DFT results

We ran hybrid DFT (HSE06) on B on C's site next to interstitial C in 4H-SiC [P63mc] (4H polytype, charge 0, spin 1/2, on the quasi-cubic site of C, about Cs symmetry, nucleus: Si with 3 C at 1.86 to 1.88 Å and 1 B at 1.90 Å, 2.56 Å from the atom with the most spin) (remark: this charge is never the stable one; the isotropic part lacks core polarization) and found that its eigenvalue of A(²⁹Si) closest to zero is -133 MHz, its ²⁹Si A-tensor principal component of second-largest magnitude is -134 MHz and its silicon-29 hyperfine interaction along the principal axis of strongest coupling is -173 MHz.

We ran r2SCAN-D4//PBE0-D3(BJ) on the gas-phase reaction Li(iPr-amd) + H2O → Li(OH) + HiPr-amd (iPr-amd: N,N'-diisopropylacetamidinato) (remark: not checked against measurements) and found that its ΔH_rxn at 298 K is 37.4 kJ mol⁻¹.

When AlMeCl2 adsorbed on TiN(111), with a full layer of NH in the places of the next N (coverage 1.08 × 10¹⁴ cm⁻², molecular state) is calculated with rev-vdW-DF2 (remark: not checked against measurements; an idealized termination; counts from the monomer, though the vapour can be largely dimers), the adsorbate binding energy Eb (more negative = stronger binding) is -1.48 eV.

When Cu diffusing by the vacancy mechanism in NbB2 [P6/mmm] (substitutional on the Nb site, paired with V_Nb) is calculated with RPBE on r2SCAN geometries (remark: the same calculation in r2SCAN missed its lab check), the activation energy of diffusion at a fixed vacancy concentration is 4.87 eV.

We ran LAK on r2SCAN geometries on an O atom (bonded to 2 In and 2 Zn; 3.44 Å from the defect) at interstitial H (charge -1; as H on metal; nearest metals In at 1.8 Å, Ga at 2.2 Å, Zn at 2.3 Å, In at 3.1 Å and In at 3.3 Å) in amorphous In-Ga-Zn oxide (In:Ga:Zn = 3:1:2) (remark: such values missed their lab check; a learned potential made the glass; usually not the lowest form at this charge; the sign means little, as η is near 1) and found that its ¹⁷O C_Q is -2.36 MHz.

We ran LDA on r2SCAN+rVV10 geometries on a free-standing (111) slab of monoclinic (P21/c) HfO2 with 2 cation layers (exchange of one O for 2 F on both faces, 4 per face per 49 Å² cell) (remark: not checked against measurements; it may have no barrier to the lower form; only metastable) and found that its γ_surf (mean of both faces, relative to the crystal and free HF and H2O at 0 K) is -0.78 J m⁻², its energy above the monoclinic bulk (space group P21/c), with HF and H2O referenced to the free molecules at 0 K is -587.6 meV per cation, its ΔE per O → 2 F exchange vs. the bare slab (HF in, H2O out, negative if favorable) is -1.812 eV and its absolute vacuum-level difference between the two surfaces is 0.00 eV.

When a stack of α-In2Se3-type In2S3 (fourfold side up), α-In2Se3-type In2S3 (fourfold side up) and α-In2Se3-type In2S3 (fourfold side down) (bottom to top) in AcBbA BaCcB CaAbC stacking (sites lettered from the bottom, anions in capitals) is calculated with r2SCAN+rVV10 (remark: not checked against measurements), the a (fixed at the monolayer value) is 3.868 Å and the magnitude of the electrostatic potential step across a lone α-In2Se3-type In2S3 layer on this lattice is 1.64 V.

We ran transition-state theory on HSE06-D3(BJ)//r2SCAN+rVV10 on the reaction AsH3(g) → AsH2* + H* (dissociative adsorption; AsH2 goes to the Ge atom and H to the Sn atom) at neighbouring atoms of two dimers in one row (bare Ge and bare Sn) on clean Ge(001) 2×1 (2.56 nm² supercell) (remark: r2SCAN+rVV10 missed its lab check on barriers; the adsorbed state is at another site) and found that its log10 of the rate coefficient in s⁻¹ for crossing the barrier out of the adsorbed state at 300 °C is 6.3, its log10 of the rate coefficient in s⁻¹ for crossing the barrier out of the adsorbed state at 400 °C is 7.2 and its log10 of the rate coefficient in s⁻¹ for crossing the barrier out of the adsorbed state at 500 °C is 7.9.

We ran r2SCAN+rVV10 on the reaction C2H2(g) → C2H2* (addition to dangling bonds; one C atom bonds to each site) at the two atoms of one dimer (bare Ge and bare Ge) on clean Si(001) 2×1 (2.36 nm² supercell) (remark: not checked against measurements) and found that its adsorption energy prior to reaction, negative for binding is -0.62 eV and its overall reaction energy, from the separated reactants to the product is -2.02 eV.

When vacancy-compensated Mg-doped ZrO2 (monoclinic, P21/c) with 3.12% Mg on cation sites and 1.56% vacancies on O sites (epitaxially strained to the (111) plane of the polar phase at +3% biaxial strain, in its own lowest-energy orientation, single Zr31MgO63 SQS) is calculated with DFT (LDA) (remark: not checked against measurements), the calculated VBM–CBM gap (counting any defect levels) is 3.58 eV.

When substrate-free 1L 2H-MoTe2 with one Al adatom is calculated with hybrid DFT (HSE06) (remark: not checked against measurements), the ΔHf(q = 0) vs fcc Al is 2.08 eV.

When substitutional Cl at the O site in a-InGaZnO with In:Ga:Zn = 1:2:1 (O site, d(O–Ga) = 1.84, 1.93 Å, d(O–In) = 2.10 Å and d(O–Zn) = 2.30 Å in the defect-free cell) is calculated with HISS (remark: a learned potential made the glass; not checked against measurements; one site in one model; the ion has left its site, so it's more like an interstitial near a neutral vacancy; includes a lasting rearrangement of the glass), the (+/-) thermodynamic transition level below the conduction band edge is -0.19 eV.

We ran DFT (r2SCAN) on volume diffusion of Ga in fcc Al (remark: this method missed its lab check) and found that its energy difference between substitutional Ga and the most stable state of Ga there is 0.00 eV and its E(Ga_Al + V_Al pair) − E(most stable Ga state there) is 0.64 eV.

When an added oxygen atom in amorphous TiSi (in one cell, at the highest saddle of the easiest endless path, with nearby atoms Si 1.70, Ti 2.05, Ti 2.21, Ti 2.44 Å away) is calculated with DFT (r2SCAN) (remark: a learned potential made the glass), the Bader atomic charge q(O) is -1.55 e, the approximate partial volume of O is 3.8 Å^3 and the max. host atom displacement (Si moves most) is 1.13 Å.

When dissociative electron capture by gaseous NCO to give CN⁻ and atomic oxygen (parent molecule: the neutral radical of the isocyanato ligand) is calculated with B2GP-PLYP-D3(BJ)//ωB97X-D3(BJ) (remark: not checked against measurements), the thermodynamic threshold (T = 0 K) is 1.91 eV.

We ran ωB97M-V//ωB97X-D3(BJ) on the gas-phase dissociative ionization e⁻ + Co(NH2)(chd) → Co(NH2) + chd⁺ + 2 e⁻ (chd: 1,3-cyclohexadiene) (remark: not checked against measurements; a ground state's spin is unsure; spin-contaminated) and found that its thermodynamic threshold (T = 0 K) is 9.63 eV.